C₁₁H₈Cl₂N₂OZn (C2/c, monoclinic); r2SCAN+rVV10; shortest H–C bond length: 1.08 Å; shortest C–O bond length: 1.22 Å; shortest N–C bond length: 1.34 Å; C–C nearest-neighbor distance: 1.38 Å; shortest N–Zn bond length: 2.04 Å; shortest Zn–Cl bond length: 2.21 Å
TlFe(SeO4)2 (R-3); r2SCAN+U; formation enthalpy: -1.04 eV per atom
BaNiIn₃ (I4mm, tetragonal); r²SCAN; C11: 91.6 GPa; C12: 20.3 GPa; C13: 45.7 GPa; C33: 79.2 GPa; C44: 28.7 GPa; C66: 24.3 GPa
SrIn (Pmma); r²SCAN; In 5s PDOS per atom integrated over occupied states: 1.6; mean energy of the filled indium 5s states measured from the Fermi level: -5.23 eV; In 5p PDOS per atom integrated over occupied states: 2.7; mean energy of the filled indium 5p states measured from the Fermi level: -1.35 eV